Simulation summary

* Ni₂InBi (space group P6̄m2): HSE06 electronic density of states near the Fermi level (within about 0.4 eV) 0.397 states/eV per atom